First-principles data

Calculations on SiH3SiH2SiH2* → SiH2SiH2* + SiH3* on Si-terminated C54-TiSi2(111) with r2SCAN+rVV10//rev-vdW-DF2 (remark: not checked against measurements) yield a ΔE_r (each adsorbed species calculated separately) of -0.12 eV.